Calculated properties

formula	space group	system	functional	result
HfZrSiGeO8	I-4m2	+1.5% uniaxial strain along [110]	PET-OMat-S (machine-learned potential)	E_strained − E_unstrained 1.171 meV per atom; uniaxial stress (tension positive) 2.164 GPa
CoCu	No. 187	-	EAM (force field)	single-crystal elastic constant C44 49.48 GPa; VRH Poisson's ratio 0.311; polycrystalline P-wave velocity 5.011 km s⁻¹; v_t (polycrystal) 2.624 km s⁻¹; Debye temperature derived from elastic moduli 387.3 K